Computed values

MgAu2 (I4/mmm)
functional: r2SCAN meta-GGA
modulus of elasticity in shear: 22 GPa
elastic modulus (E): 62 GPa

wadeite-type K2HfSi3O9
functional: GGA-PBEsol
modulus of elasticity in shear: 39 GPa
elastic modulus (E): 98 GPa

Rb3Mo2O8 (C2/m)
functional: r2SCAN+U
modulus of elasticity in shear: 12 GPa
elastic modulus (E): 31 GPa

niobium gallium silicide (Nb3GaSi5) (Cmcm, No. 63)
functional: r2SCAN meta-GGA
modulus of elasticity in shear: 98 GPa
elastic modulus (E): 244 GPa